Computed values

VWN2 (space group Pmm2), Nb substituting for V, 1 in 8 by AM05 (remark: doubtful: it includes the strain energy of another functional's geometry) → substitutional energy 0.4 eV
NaTl-type LiCd(111) slab, d_slab = 11.6 Å by PET-MAD-S 1.6 (machine-learned potential) → surface energy per unit area 0.7 J/m2